Calculated properties

- GaP, (110) film, about 8 Å thick: DFT-HSE06 calculated band gap 1.9 eV